Computed values

## SiGe₇ in Amm2, orthorhombic, -1% uniaxial strain along [010]
GFN1-xTB (tight binding) results
ΔE vs. the undeformed cell: 0.717 meV/atom
tension-positive uniaxial stress: -0.965 GPa

## monoclinic WZnO₄, +2% biaxial strain in the (100) plane, other dimensions held
PET-OMat-S+D3(BJ) (machine-learned potential) results
ΔE vs. the undeformed cell: 9.608 meV/atom
average in-plane stress (tensile positive): 6.498 GPa

## rutile HfO₂, -2% uniaxial strain along [100]
CHGNet 0.3.0 (machine-learned potential) results
ΔE vs. the undeformed cell: 1.886 meV/atom
tension-positive uniaxial stress: -2.305 GPa

## Zr₂LaKO₆ in I4̄2m, tetragonal, +2.4% biaxial strain in the (001) plane, other dimensions held
DFT (PBEsol) results
remark: doubtful: two programs disagree under PBEsol
ΔE vs. the undeformed cell: 16.04 meV/atom

## In2TeS in Fmmm, +2% biaxial strain in the (100) plane, other dimensions held
DFT (PBE) results
ΔE vs. the undeformed cell: 3.020 meV/atom
average in-plane stress (tensile positive): 0.774 GPa

## SnPb₃Se₄ in P4/mmm, tetragonal, +0.8% uniaxial strain along [110]
HSE06 hybrid DFT results
remark: doubtful: it includes the strain energy of another functional's geometry
ΔE vs. the undeformed cell: 2.256 meV/atom

## TiZnO₃ in Pna2₁, orthorhombic, -1.5% biaxial strain in the (001) plane
PET-OMat-S+D3(BJ) (machine-learned potential) results
ΔE vs. the undeformed cell: 4.405 meV/atom
average in-plane stress (tensile positive): -4.628 GPa

## willemite-II Si3N4 in I-43d, -1.5% uniaxial strain along [001]
non-SCC DFTB (tight binding) results
ΔE vs. the undeformed cell: 1.907 meV/atom
tension-positive uniaxial stress: -4.251 GPa

## HgCdSeTe in P3m1, trigonal, -0.5% uniaxial strain along [0001]
DFT (PBEsol) results
ΔE vs. the undeformed cell: 0.157 meV/atom
tension-positive uniaxial stress: -0.279 GPa

## Na4H3F in Pm-3m, +0.5% uniaxial strain along [110]
DFT (PBEsol) results
ΔE vs. the undeformed cell: 0.041 meV/atom
tension-positive uniaxial stress: 0.261 GPa

## GeSi3O8 in C2, +1.2% uniaxial strain along [010]
SevenNet-l3i5+D3(BJ) (machine-learned potential) results
ΔE vs. the undeformed cell: 0.316 meV/atom
tension-positive uniaxial stress: 0.598 GPa

## WMoO₆ in Amm2, orthorhombic, -1.6% biaxial strain in the (001) plane
DFT (PBEsol) results
ΔE vs. the undeformed cell: 6.364 meV/atom
average in-plane stress (tensile positive): -4.564 GPa